Calculated properties

PET-OMAD-S (machine-learned potential) gives Nb₃Ta₄ (No. 166) a compression modulus of 162 GPa.
PET-OMat-S (machine-learned potential) gives Ag2SnTe3 (Cmc21) a compression modulus of 36 GPa.
PET-MAD-S 1.6+D3(BJ) (machine-learned potential) gives CdZnSiGeAs4 (I-4) a compression modulus of 67 GPa.
HSE06 hybrid DFT gives Sc₃Lu₅C₆ (No. 1) a compression modulus of 104 GPa.
PET-OMat-S (machine-learned potential) predicts that RhCoLa₂O₆ (No. 148) has a compression modulus of 144 GPa.
GGA-PBEsol gives In₂Au₃Sb (No. 63) a compression modulus of 91 GPa.
MACE-MPA-0 (machine-learned potential) predicts that Nb3MoN4 (Amm2) has a compression modulus of 398 GPa.
SevenNet-l3i5 (machine-learned potential) predicts that Cu₂Pd₁₀Re₃Ti (No. 47) has a compression modulus of 189 GPa.
MACE-MPA-0 (machine-learned potential) predicts that W₄NbSi₁₀ (No. 139) has a compression modulus of 288 GPa.
r2SCAN meta-GGA predicts that Ga₃In₃P₂As₄ (No. 6) has a compression modulus of 68 GPa.
SevenNet-l3i5 (machine-learned potential) gives Ni₃V (No. 194) a compression modulus of 202 GPa.
r2SCAN meta-GGA gives Hf2TiVN4 (R-3m) a compression modulus of 277 GPa.